DFT results

Task: estimate the HSE06 on r2SCAN geometries result for an O atom (bonded to 3 In; 3.62 Å from the defect) at interstitial H (charge -1; as a hydroxyl; nearest metals Zn at 2.4 Å, Zn at 2.5 Å, In at 2.7 Å, In at 2.7 Å and In at 3.5 Å) in non-crystalline In-Zn oxide of metal composition In:Zn = 5:1 (remark: such values missed their lab check; a learned potential made the glass; it may ionize in a larger cell; metals trap two of the electrons, and in HSE06 such forms are almost never as stable as charge +1; includes a lasting rearrangement of the glass).
Answer: quadrupole coupling C_Q of ¹⁷O 5.13 MHz

Task: estimate the PBE0-D3(BJ)//ωB97X-D3(BJ) result for the gas-phase ion-pair formation e⁻ + TeMeBr → TeBr⁻ + CH3⁺ + e⁻ (remark: not checked against measurements).
Answer: thermochemical threshold energy at 0 K 9.89 eV

Task: estimate the PBE0-D3(BJ) result for the gas-phase reaction PtCp2 + H2O → PtCp(OH) + CpH (remark: not checked against measurements).
Answer: reaction enthalpy at 298 K 115.1 kJ/mol and reaction entropy at 298 K and 1 bar 28 J/(mol K)

Task: estimate the PBEsol + Boltzmann transport with a constant relaxation time result for 1T'-molybdenum ditelluride (geometry optimized at the r²SCAN level, axis convention b < a < c) (remark: the same calculation in r2SCAN missed its lab check on Hall coefficients for a constant mean free path; without dispersion, so weakly bound layers or chains may lie too far apart; so anisotropic that a polycrystal's value can lie far from the mean).
Answer: ordinary weak-field Hall coefficient at 295 K (negative if electron-like) (averaged over directions) -52.2 ×10⁻¹⁰ m³/C

Q: What does r2SCAN-D4//ωB97X-D3(BJ) give for the gas-phase ion-pair formation e⁻ + Ti(OMe)4(OH2) → Ti(OMe)3(OH2)⁺ + OCH3⁻ + e⁻ (remark: not checked against measurements)?
A: The thermochemical threshold energy at 0 K is 7.67 eV.

Task: estimate the HSE result for an O atom (bonded to 2 Si at 1.62 to 1.64 Å with an angle of 123°; 0.4 Å from the defect's centre; 1.4 Å into the amorphous Si4O5N2 from the interface) at an N vacancy (charge 0; spin moment 1 μB; 1.0 Å into the amorphous Si4O5N2 from the interface) in a stack of Si4O5N2 film on the Si(001) substrate (remark: one small model of the interface; atoms move off their sites).
Answer: intrinsic-atomic-orbital (IAO) charge of O (ground state) -0.91 e

Q: What does GGA-PBEsol give for Rh self-diffusion along the Σ5 (001) twist grain boundary in fcc Rh (remark: the same calculation in r2SCAN missed its lab check)?
A: The formation energy of the Rh vacancy is 1.42 eV.

Q: What does r2SCAN+rVV10 give for hydroxylated β-Ga2O3(010), with 5.8 terminal OH and 5.8 bridging OH per nm², after replacing 5.8 OH per nm² by Cl (1.37 nm² cell)?
A: The mean Bader charge before the modification (surface Ga bonded to 1 Cl of the added atoms) is 1.97 e, the mean Bader charge after the modification (surface Ga bonded to 1 Cl of the added atoms) is 1.91 e, the mean length of the intact back bonds to O before the modification (surface Ga bonded to 1 Cl of the added atoms) is 1.898 Å and the mean length of the intact back bonds to O after the modification (surface Ga bonded to 1 Cl of the added atoms) is 1.886 Å.

Task: estimate the transition-state theory with Eckart tunneling on PW6B95-D3(BJ)//ωB97X-D3(BJ) result for the gas-phase ligand substitution of TaI5 with SiH3N(CH3)2, giving Ta(N(CH3)2)I4 and releasing SiH3I (remark: not checked against measurements).
Answer: log10 of the rate constant in cm³ molecule⁻¹ s⁻¹ (100 °C, high-pressure limit) -20.4, log10 of the rate constant in cm³ molecule⁻¹ s⁻¹ (200 °C, high-pressure limit) -19.6, log10 of the rate constant in cm³ molecule⁻¹ s⁻¹ (300 °C, high-pressure limit) -19.0 and log10 of the rate constant in cm³ molecule⁻¹ s⁻¹ (400 °C, high-pressure limit) -18.6

Q: What does r2SCAN-D4/SMD//B3LYP-D4 give for the aqueous cleavage of the Si-O bond of SiH(SiH3)2-OH (a cluster model of silicon) by F⁻ (extra explicit waters: 3, etchant: 1 M, mechanism: associative) (remark: this method missed its lab check; the change with temperature is unreliable)?
A: The log10 of the Eyring rate per bond in s⁻¹ (80 °C, 1 mol/L of etchant) is 0.0.

Q: What does r²SCAN give for an O atom (bonded to 1 In, 1 Ga and 1 Zn; 3.02 Å from the defect) at interstitial H (charge -1; as H on metal; nearest metals Zn at 1.7 Å, In at 2.1 Å, Zn at 2.9 Å, Ga at 3.0 Å and In at 3.2 Å) in amorphous form of InGaZnO4 (remark: such values missed their lab check; a learned potential made the glass; usually not the lowest form at this charge; includes a lasting rearrangement of the glass)?
A: The quadrupole coupling C_Q of ¹⁷O is 4.79 MHz and the field-gradient asymmetry η is 0.22.

Task: estimate the r²SCAN result for a Ga atom (bonded to 4 O at 1.83 to 1.86 Å) in amorphous In-Ga oxide (In:Ga = 1:1) (defect-free, quenched sample 1) (remark: such values missed their lab check; a learned potential made the glass; the sign means little, as η is near 1).
Answer: quadrupole coupling C_Q of ⁷¹Ga 17.4 MHz and field-gradient asymmetry η 0.99

Task: estimate the RPBE//r2SCAN+rVV10 result for the reaction TiCl4 → TiCl3* + Cl* (dissociative adsorption) on unpassivated Mo(110) surface (1.12 nm² simulation cell) (remark: not checked against measurements).
Answer: adsorption energy before reaction (negative if bound) -1.68 eV and reaction energy (from the separated reactants to the product, at the best site found) -1.69 eV

Q: What does RPBE + Boltzmann transport give for CaAg2Ge2 [I4/mmm, no. 139] (remark: the same calculation in r2SCAN missed its lab check)?
A: The electron mean free path at 295 K, as ρλ over the phonon-limited resistivity (along a) is 10.9 nm, the electron mean free path at 295 K, as ρλ over the phonon-limited resistivity (along c) is 12.7 nm, the current-weighted electron mean free path at 295 K (along a) is 11.7 nm and the current-weighted electron mean free path at 295 K (along c) is 12.5 nm.

Q: What does r²SCAN give for an O atom (bonded to 1 Ta at 2.03 Å and 2 Hf at 2.07 to 2.11 Å; 1.9 Å into the amorphous HfO2 from the electrode's outer plane) in a stack of amorphous HfO2 film with TaN(001) top and bottom electrodes (remark: one small model of the interface)?
A: The Bader charge of O (ground state) is -1.30 e and the gain of electrons on the atom with a core hole (in the bands within about 1 eV of the Fermi level) is 0.00.

Q: What does LDA give for Er-doped polar orthorhombic ZrO2 (Pca2₁) with Er on 12.5% of cation sites and charge-compensating vacancies on 3.12% of O sites (fully relaxed, single Zr28Er4O62 SQS) (remark: not checked against measurements; a more distorted form of the stress-free polar phase is lower)?
A: The mean optical permittivity is 5.29.

Q: What does r²SCAN give for interstitial W in HfZrO4 [Cmmm]?
A: The Bader charge of the W atom (defect charge +6) is 3.11 e, the Bader charge of the W atom (defect charge +5) is 2.76 e, the Bader charge of the W atom (defect charge +2) is 1.64 e, the Bader charge of the W atom (defect charge +1) is 1.27 e, the Bader charge of the W atom (defect charge 0) is 0.97 e and the Bader charge of the W atom (defect charge -2) is 0.30 e.

Task: estimate the HSE06-D3(BJ)//r2SCAN+rVV10 result for the ligand transfer F* + SiCl3(CH3) → Cl* + SiFCl2(CH3), which hands Cl to a top Si atom (originally bonded to 3 O and 1 F) on α-cristobalite SiO2(101) with 4.9 F per nm² (1.63 nm² cell) (remark: not checked against measurements).
Answer: adsorption energy before reaction (negative if bound) -0.44 eV, reaction energy (from the separated reactants to the separated products) 0.00 eV, reaction energy (from the separated reactants to the adsorbed products, before desorption) -0.33 eV and desorption energy of the gaseous product 0.33 eV

Q: What does GGA-PBEsol give for Zn-Ti co-doped wurtzite AlN with 8.33% Zn and 8.33% Ti on the cation sites ((0001) film, 0% biaxial strain, one Al40Zn4Ti4N48 SQS) (remark: not checked against measurements)?
A: The longitudinal sound speed along c at open circuit is 9.69 km/s.

Task: estimate the PBEsol ΔSCF on r2SCAN+rVV10 geometries result for a surface Ir atom (bonded to 9 Ir, and to O of the adsorbate; level with the adsorbate-free surface's top heavy atom; one of 2 alike) beside intact adsorbed Si(OEt)4 on uncovered (111) face of iridium (coverage 0.98 × 10¹⁴ cm⁻²) (remark: its lab check passed, but had no case like this).
Answer: core-level Ir 4f7/2 binding energy (from the Fermi level, calibrated to one measured line) 60.49 eV and core-level Ir 4f7/2 binding-energy shift (relative to the substrate's own line) -0.32 eV

Q: What does HSE06 on r2SCAN geometries give for an In atom (bonded to 5 O; 3.42 Å from the defect) at interstitial H (charge -1; as a hydroxyl; nearest metals In at 2.6 Å, In at 2.6 Å, In at 3.2 Å, Ga at 3.2 Å and In at 3.3 Å) in amorphous In-Ga oxide (In:Ga = 3:1) (remark: such values missed their lab check, which had only other elements; a learned potential made the glass; it may ionize in a larger cell; metals trap two of the electrons, and in HSE06 such forms are almost never as stable as charge +1)?
A: The quadrupole coupling C_Q of ¹¹⁵In is 205 MHz.

Q: What does r2SCAN+rVV10 give for Si0.5Ge0.5(100)-(2×1) with one H per dimer atom, after substituting Cl for 1.6 H per nm² (in-plane supercell area: 1.23 nm2) (remark: one random arrangement of the alloy)?
A: The mean Bader charge before the modification (surface Si bonded to 1 Cl of the added atoms) is 0.91 e, the mean Bader charge after the modification (surface Si bonded to 1 Cl of the added atoms) is 0.89 e, the mean length of the intact back bonds to Ge, Si before the modification (surface Si bonded to 1 Cl of the added atoms) is 2.400 Å and the mean length of the intact back bonds to Ge, Si after the modification (surface Si bonded to 1 Cl of the added atoms) is 2.401 Å.

Q: What does CCSD(T)//ωB97X-D3(BJ) give for the dissociation of gaseous SnO(OH) into SnO and OH (remark: not checked against measurements)?
A: The bond dissociation energy at 0 K is 1.74 eV.

Q: What does CCSD(T)//ωB97X-D3(BJ) give for H-atom loss on electron ionization of gaseous PH2Cl (products: PHCl⁺ + H + 2 e⁻) (remark: not checked against measurements)?
A: The thermochemical threshold energy at 0 K is 12.31 eV.